DFT results

Q: What does HSE12s give for the (10-10) surface of Mo2PtC (P-3m1) (10.0 Å film)?
A: The electronic DOS in a window of about ±0.2 eV centered on the Fermi energy is 0.502 states/eV per atom.

Task: estimate the PBEsol result for the (110) surface of V2Pd5 (C2/c) (8.7 Å film).
Answer: electronic DOS in a window of about ±0.2 eV centered on the Fermi energy 1.091 states/eV per atom, spin polarization near the Fermi level 7.04 % and largest on-site spin moment 1.216 μ_B

Q: What does PBEsol give for a (11-20) film of PdNi (about 8 Å thick, with Ru for the outermost Pd)?
A: The electronic DOS in a window of about ±0.2 eV centered on the Fermi energy is 1.646 states/eV per atom, the spin polarization near the Fermi level is -38.72 % and the largest on-site spin moment is 1.023 μ_B.

Q: What does PBEsol give for the (110) surface of NbRu5Al4 (P4/mmm) (6.4 Å film)?
A: The electronic DOS in a window of about ±0.2 eV centered on the Fermi energy is 1.076 states/eV per atom.